Simulation summary

Within DFT (r2SCAN), InSb-I (remark: doubtful: the gap is so narrow that the bands may be crossed or inverted) is found to have a calculated E_gap of 0.13 eV. Experiment gives it a band gap of 0.17 eV (zincblende, 300 K).